Crystal & Space group & Method & Colour CIELAB (L*) & Colour CIELAB (a*) & Colour CIELAB (b*) & Colour CIELAB (C*) \\
\hline
Y2Ga3Al3 & No. 166 & r2SCAN & 85 & 0.00 & 0.00 & 0.00 \\